Calculated properties

Crystal, Space group, Theory, Mean free path of electrons at 300 K in r2SCAN [nm]
La2Rh3Ga5, Ibam, "phonons alone in r2SCAN, at 300 K", 4.0
Sc2RuIr, #225, "phonons alone in r2SCAN, at 300 K", 27.2